Computed values

Q: What does r²SCAN+rVV10 give for CuHg2GaS4 (space group I-4)?
A: The enthalpy of formation is -0.46 eV per atom.

Task: estimate the r²SCAN, with independent particles result for tetragonal MgSb (space group P4/nmm).
Answer: k (film, λ = 248 nm) 2.75 and refractive index n of the film at 248 nm 1.30

Task: estimate the BSE on r²SCAN result for orthorhombic PdS2.
Answer: sulfur K-edge XANES linear dichroic signal 0.18 Mb and BSE depth of the lowest-energy S K-edge XAS peak below the CBM 0.2 eV

Task: estimate the r²SCAN+D4 result for Ge4Se9 (space group Pca21).
Answer: shear modulus 9 GPa and E 22 GPa

Task: estimate the r2SCAN meta-GGA result for monoclinic Mg2Ta2O7 (space group C2/m).
Answer: calculated band gap 4.47 eV

Task: estimate the r²SCAN+rVV10 result for Dion–Jacobson layered perovskite CsLaNb2O7.
Answer: mass density 5.56 g/cm3, decomposition energy ΔE_d (compound minus competing phases) 4 meV per atom and E_coh per atom 6.65 eV per atom

Q: What does r2SCAN meta-GGA give for orthorhombic Ba3Ge2Si2 (space group Immm)?
A: The cell volume per atom is 29.4 A^3/atom.

Q: What does r²SCAN+rVV10 give for the (110) surface of La2InTe (space group P4/mmm)?
A: The γ_surf is 0.75 J/m^2.

Task: estimate the r2SCAN meta-GGA result for orthorhombic Er4Ni3Si (space group Pmm2).
Answer: shear modulus 28 GPa and E 75 GPa

Task: estimate the r2SCAN meta-GGA result for tetragonal Ca3BN3 (space group P4/mmm).
Answer: optical dielectric constant 4.89, lowest zone-centre optical mode frequency 109 cm-1, highest zone-centre vibrational frequency including the LO shift 1774 cm-1, lowest polar transverse optical phonon frequency ω_TO 177 cm-1 and static birefringence Δn(0) 0.182

Q: What does DFT (PBEsol) give for rhombohedral Mg2TeSe (space group R3m) (temperature: 300)?
A: The phonon thermal conductivity κ_ph in the best heat-conducting direction at 300 K (Boltzmann transport, PBEsol functional) is 9.24 W/(m·K), the average lattice thermal conductivity of the isotopically pure crystal at 300 K (BTE, PBEsol) is 8.95 W/(m·K), the τ_4ph⁻¹/τ_tot⁻¹ of heat-carrying modes (300 K, BTE, PBEsol) is 18.7 %, the mean free path at which the normalised cumulative κ_ph reaches 0.5 at 300 K in PBEsol BTE calculations is 63.6 nm, the phonon thermal conductivity in the a direction at 300 K from the BTE with PBEsol force constants is 9.24 W/(m·K) and the b-axis lattice thermal conductivity κ_lat at 300 K (PBEsol, phonon BTE) is 9.24 W/(m·K).

Task: estimate the r²SCAN+rVV10, from the elastic constants result for tetragonal ZnIn2SnP4 (space group I-4).
Answer: longitudinal sound velocity v_l (polycrystalline average) 5.16 km/s, transverse elastic wave velocity v_t of the polycrystalline material 2.86 km/s and elastic Debye temperature 326 K

Task: estimate the r²SCAN, with independent particles result for orthorhombic Zr3GaO (space group Cmcm).
Answer: k (film, λ = 365 nm) 2.39 and refractive index n of the film at 365 nm 2.46

Task: estimate the an optimally tuned hybrid (PBE-based) result for Nd2Zr2O7 (space group Fd-3m) (remark: 4f levels left out).
Answer: min. direct gap minus E_g (optimally tuned hybrid DFT) 0.04 eV, tuned short-range exact-exchange mixing parameter 25.5 % and position variance ⟨r²⟩ − ⟨r⟩² of the tuning Wannier function 1.28 Å²

Q: What does a calculation of effective masses (r²SCAN on HSE06's structure, without spin-orbit coupling) give for orthorhombic GaCl2 (space group Pnna)?
A: The electron density-of-states effective mass is 2.55 m₀, the DOS effective mass m_d* for holes is 15.28 m₀, the average hole effective mass is 11.39 m₀, the closest approach in energy of the next band to the lowest conduction band in the vicinity of the CBM is 0.00 eV, the effective electron mass m_n* in the direction of lowest mass is 1.54 m₀ and the maximum directional electron effective mass is 2.18 m₀.

Task: estimate the AMSET (on HSE06's bands) result for monoclinic Ge4SiSe6 (space group Cc) (wavelength: 430, thickness: 500, diameter: 20, bias: 1.2, gap: HSE06, bands: hse06).
Answer: μ_e in the photodiode 10.9 cm² V⁻¹ s⁻¹ and hole mobility in the photodiode 11.8 cm² V⁻¹ s⁻¹

Q: What does r2SCAN meta-GGA give for tetragonal Bi2MgO6 (space group P4_2/mnm)?
A: The lattice thermal conductivity along the most conductive direction at 300 K (BTE, r2SCAN) is 13.86 W/(m·K) and the r2SCAN gain in phonon thermal conductivity at 300 K with all elements monoisotopic is 0.3 %.

Task: estimate the r2SCAN meta-GGA result for an orthorhombic Y3Zn4Si4(110) slab (space group Immm).
Answer: γ_surf 0.99 J/m^2

Task: estimate the r2SCAN meta-GGA result for a cubic MgHg3Te4(210) slab (space group P-43m).
Answer: γ_surf 0.20 J/m^2

Task: estimate the r2SCAN meta-GGA result for B3 BeTe (temperature: 300).
Answer: lattice thermal conductivity κ_L in the c direction at 300 K from the phonon BTE with the r2SCAN functional 77.62 W/(m·K)

Task: estimate the r2SCAN meta-GGA result for orthorhombic CuAuS (space group Pbcm).
Answer: bulk modulus K 33 GPa

Task: estimate the r²SCAN+U result for alpha-MnMoO4 (gap: own, wavelength: 589, thickness: 30).
Answer: calculated optical absorption edge minus bandgap 0.13 eV, calculated E_P at the smallest direct gap 0.00 eV, optical constant n at 589 nm 2.29 and optical birefringence at 589 nm 0.091
Experiment gives it a refractive index of 2.11 (mean index, strongly birefringent).

Q: What does HSE06 hybrid DFT give for cubic SrLa2O4 (space group Fd-3m) (temperature: 600)?
A: The lattice thermal conductivity along the most conductive direction at 600 K from the Boltzmann transport equation with HSE06 is 3.80 W/(m·K), the directionally averaged lattice thermal conductivity κ_L of the isotopically pure crystal at 600 K from the HSE06 phonon BTE is 3.80 W/(m·K), the relative weight of the four-phonon channel in the scattering of phonons that carry heat, from HSE06-based Boltzmann transport at 600 K is 9.8 %, the phonon mean free path at which the normalized cumulative κ_L reaches 0.5 (BTE with HSE06, T = 600 K) is 40.6 nm, the κ_L along a at 600 K (HSE06, BTE) is 3.80 W/(m·K) and the κ_L along b at 600 K (BTE, HSE06) is 3.80 W/(m·K).

Q: What does HSE06 hybrid DFT give for cubic La2Pt2O7 (space group Fd-3m)?
A: The calculated smallest valence-to-conduction band separation at the same k-point is 2.93 eV.

Q: What does HSE06 hybrid DFT give for monoclinic MoO2Br2 (space group Cc)?
A: The calculated smallest valence-to-conduction band separation at the same k-point is 2.21 eV.

Q: What does r²SCAN+rVV10 give for monoclinic Ca2Cu2HfS5 (space group C2/m)?
A: The magnetic moment per atom is 0.00 μB/atom.

Q: What does HSE06 hybrid DFT give for orthorhombic Dy2YTaO7 (space group Cmcm)?
A: The mass density is 8.13 g/cm3 and the decomposition energy ΔE_d (compound minus competing phases) is 5 meV per atom.

Task: estimate the r2SCAN meta-GGA result for CoBe3 (space group I4/mmm).
Answer: cell volume per atom 8.3 A^3/atom

Q: What does r2SCAN meta-GGA give for rhombohedral La2Rh (space group R-3m)?
A: The mass density is 6.54 g/cm3, the decomposition energy ΔE_d (compound minus competing phases) is 15 meV per atom, the E_coh per atom is 5.03 eV per atom and the DOS(E_F) is 0.91 per eV per atom.

Q: What does Boltzmann equation in r²SCAN, with Mg's mass set to 164.9 give for Mg3TeO6 (space group R-3) (temperature: 300, mass of: Mg, mass: 164.9)?
A: The share of κ_lat due to interband phonon tunnelling at 300 K (r2SCAN, Boltzmann equation, mass substitution on one element) is 5.00 %, the relative weight of four-phonon processes in the scattering of heat-conducting phonons at 300 K after changing the mass of one atomic species (r2SCAN Boltzmann transport) is 8.0 %, the phonon mean free path at 50% cumulative lattice thermal conductivity at 300 K (BTE, r2SCAN, one element's mass changed) is 85.5 nm, the BTE-calculated LTC along the a axis at 300 K using r2SCAN with one element assigned a different mass is 6.80 W/(m·K), the phonon thermal conductivity along the b axis at T = 300 K from r²SCAN Boltzmann transport calculations with the mass of one atomic species modified is 6.80 W/(m·K) and the phonon thermal conductivity in the c direction at 300 K from the BTE with r2SCAN force constants and one element assigned a different mass is 6.07 W/(m·K).

Q: What does r²SCAN+rVV10 give for hexagonal ScTe (space group P6_3/mmc)?
A: The energy width of the hyperbolic regime is 0.00 eV, the CIELAB chroma C*_ab is 21, the L* is 55.6, the CIELAB a* is 20, the CIE b* is 5 and the smallest principal value of ħω_p is 1.75 eV.

Task: estimate the r²SCAN+rVV10 result for orthorhombic LiLa3Se4 (space group Cmmm).
Answer: shear modulus 31 GPa and E 78 GPa